Q: What does DFT-HSE06 give for a Nb-for-Se substitution (site 1 of 2) in beta-SeO2 (on 1 of 8 sublattice sites)?
A: The calculated widest gap near the Fermi level is 2.777 eV, the calculated gap between filled and empty levels is 2.082 eV, the net spin moment of the cell is 1 μB and the largest spin moment on one atom is 0.449 μB.

Q: What does optB88-vdW give for rhombohedral In2Ga3Al2P7 in R3m?
A: The calculated widest gap near the Fermi level is 0.994 eV and the calculated gap between filled and empty levels is 0.994 eV.

Task: estimate the rVV10 result for a neutral Ag monovacancy (site 2 of 2) in triclinic AgPS4 in P-1 (simulation box of 36 atoms).
Answer: calculated widest gap near the Fermi level 0.695 eV and calculated gap between filled and empty levels 0.249 eV

Task: estimate the DFT-HSE06 result for monoclinic Ga6AlBAs8 in Pm.
Answer: calculated widest gap near the Fermi level 1.043 eV and calculated gap between filled and empty levels 1.043 eV